First-principles data

Crystal	Space group	System	Functional	Remark	Surface energy per unit area [J m⁻²]
Fe2PtPd	P4/mmm	(110) surface, 7.6 Å film	HSE06	doubtful: it includes the strain energy of another functional's geometry	1.77